Computed values

compound  symmetry  functional  maximum local spin moment [Bohr magnetons]
cubic manganese fluorotitanate (MnTiF₆)  Fm-3m  PBEsol  4.304
orthorhombic magnesium vanadium oxide MgVO₃  Cmcm  AM05  0.984